Computed values

| Formula | Method | Shortest d(Ti–Ta) [Å] |
|---|---|---|
| Ti in place of one Ta atom 3.3 Å below the Si-terminated TaSi2(10-12) surface | rev-vdW-DF2 | 3.20 |